Calculated properties

Ba3SrBi2In2S10 (space group Cm) was studied in DFT-r2SCAN, where its directionally averaged hole effective mass (harmonic mean) equals 0.793 m0, its ω_max(Γ) of the simulation cell equals 344.7 cm^-1 and its mixing enthalpy with respect to Cmc21 Ba2BiInS5 and Cmc21 Sr2BiInS5 equals 0.401 meV per atom.
Within DFT-PBEsol, As1 Mg1 P7 Sr4 (space group No. 8) (remark: doubtful) is found to have a directionally averaged hole effective mass (harmonic mean) of 0.812 m0.
Cl4 F2 K2 Mn1 (space group No. 139) was studied in rMS-RPBEl (remark: doubtful), where its directionally averaged hole effective mass (harmonic mean) equals 2.030 m0.
Al1 Ga1 K2 O4 (space group No. 10) was studied in DFT (LDA) (remark: doubtful), where its directionally averaged hole effective mass (harmonic mean) equals 1.372 m0.
AgGaGeSe4 (space group I-4) was studied in vdW-DF-C09, where its directionally averaged hole effective mass (harmonic mean) equals 0.230 m0.
ZnHfN2 (space group R-3m) was studied in DFT-r2SCAN, where its directionally averaged hole effective mass (harmonic mean) equals 0.594 m0.
Within DFT (LDA), S6 Sn2 Te1 (space group No. 162) is found to have a directionally averaged hole effective mass (harmonic mean) of 0.562 m0.
Within mBEEF, Br1 Cl1 Mg2 S4 Sb2 (space group No. 8) is found to have a directionally averaged hole effective mass (harmonic mean) of 2.295 m0 and a mixing enthalpy with respect to C2/m MgSbS2Br and C2/m MgSbS2Cl of -1.236 meV per atom.
Bi5 O8 S1 Sb1 (space group No. 1) was studied in DFT-PBEsol, where its directionally averaged hole effective mass (harmonic mean) equals 1.845 m0, its modulus of rigidity (Hill average) equals 21.62 GPa, its E_VRH equals 47.05 GPa, its ω_max(Γ) of the simulation cell equals 613.3 cm^-1, its Voigt-Reuss-Hill Poisson ratio ν_VRH equals 0.088 and its longitudinal sound velocity vl (polycrystalline) equals 2.407 km/s.
K2 Li1 Sb1 (space group No. 216) was studied in optB88-vdW, where its directionally averaged hole effective mass (harmonic mean) equals 0.391 m0.
CsSbS2 (space group R-3m) was studied in vdW-DF-C09, where its directionally averaged hole effective mass (harmonic mean) equals 0.598 m0.
BeZn2S2Se (space group I-4m2) was studied in mBJ, where its directionally averaged hole effective mass (harmonic mean) equals 0.525 m0.